DFT results

DFT (r2SCAN) predicts that rhombohedral Mg2Pd3In2 [R-3m] has an interband imaginary permittivity ε″ at 3 eV of 5.7 and an interband imaginary permittivity ε″ at 5 eV of 4.8.